Simulation summary

Compound	Symmetry	Theory	Result
B1 Nb1 Ta1	Cmcm	r²SCAN	mean Bader atomic volume of tantalum 17.6 Å^3; mean Bader atomic volume of niobium 13.5 Å^3; mean Bader atomic volume of boron 9.9 Å^3
Hf1 Nb1 Te4	P3̄m1	r2SCAN+rVV10	mean Bader atomic volume of hafnium 14.5 Å^3; mean Bader atomic volume of niobium 16.0 Å^3; mean Bader atomic volume of tellurium 35.7 Å^3
Ir4 Sc1 Sn6	I4̄2m	r²SCAN	mean Bader atomic volume of scandium 13.1 Å^3; mean Bader atomic volume of iridium 23.4 Å^3; mean Bader atomic volume of tin 20.9 Å^3
Cs4ScNp3S8	R-3m	r2SCAN+rVV10	mean Bader atomic volume of cesium 35.5 Å^3; mean Bader atomic volume of scandium 10.9 Å^3; mean Bader atomic volume of neptunium 21.3 Å^3; mean Bader atomic volume of sulfur 31.2 Å^3
La1 Ru1 Sn3	I4mm	r²SCAN	mean Bader atomic volume of lanthanum 24.7 Å^3; mean Bader atomic volume of ruthenium 23.1 Å^3; mean Bader atomic volume of tin 26.0 Å^3
Ni3 O6 Tl1	C2/m	r2SCAN+U	mean Bader atomic volume of thallium 18.5 Å^3; mean Bader atomic volume of nickel 7.5 Å^3; mean Bader atomic volume of oxygen 12.7 Å^3
La2 Mg16 Pd1	R3m	r²SCAN	mean Bader atomic volume of lanthanum 30.2 Å^3; mean Bader atomic volume of magnesium 14.4 Å^3; mean Bader atomic volume of palladium 42.9 Å^3
Bi2 Fe1 O6 Y1	R3	r2SCAN+U	mean Bader atomic volume of yttrium 12.3 Å^3; mean Bader atomic volume of bismuth 19.3 Å^3; mean Bader atomic volume of iron 8.1 Å^3; mean Bader atomic volume of oxygen 13.9 Å^3
Mn4GaGeC2	P-6m2	r²SCAN	mean Bader atomic volume of manganese 9.5 Å^3; mean Bader atomic volume of gallium 16.7 Å^3; mean Bader atomic volume of germanium 16.5 Å^3; mean Bader atomic volume of carbon 9.5 Å^3
I6 Mg1 U1	C2/c	r2SCAN+rVV10	mean Bader atomic volume of magnesium 6.6 Å^3; mean Bader atomic volume of uranium 21.7 Å^3; mean Bader atomic volume of iodine 49.1 Å^3
Cs1 F6 Hg1 Na1	P312	r²SCAN	mean Bader atomic volume of cesium 37.5 Å^3; mean Bader atomic volume of sodium 8.3 Å^3; mean Bader atomic volume of mercury 14.3 Å^3; mean Bader atomic volume of fluorine 17.9 Å^3
KNiAsCl6	P312	r2SCAN+U+rVV10	mean Bader atomic volume of potassium 21.7 Å^3; mean Bader atomic volume of nickel 10.2 Å^3; mean Bader atomic volume of arsenic 14.0 Å^3; mean Bader atomic volume of chlorine 30.9 Å^3
Ag8 Mg1 Sn2	C2/m	r²SCAN	mean Bader atomic volume of magnesium 6.3 Å^3; mean Bader atomic volume of silver 19.5 Å^3; mean Bader atomic volume of tin 21.2 Å^3
Cr2AlC MAX phase	P63/mmc	r²SCAN	mean Bader atomic volume of chromium 11.1 Å^3; mean Bader atomic volume of aluminum 13.4 Å^3; mean Bader atomic volume of carbon 9.4 Å^3
Mn2 O7 Ta2	C2/m	r2SCAN+U	mean Bader atomic volume of manganese 10.9 Å^3; mean Bader atomic volume of tantalum 10.7 Å^3; mean Bader atomic volume of oxygen 16.3 Å^3
C₈H₁₅Cl₃N₂O₄	P2₁	r2SCAN+rVV10	mean Bader atomic volume of carbon 6.9 Å^3; mean Bader atomic volume of hydrogen 4.8 Å^3; mean Bader atomic volume of oxygen 16.9 Å^3; mean Bader atomic volume of nitrogen 12.6 Å^3; mean Bader atomic volume of chlorine 28.3 Å^3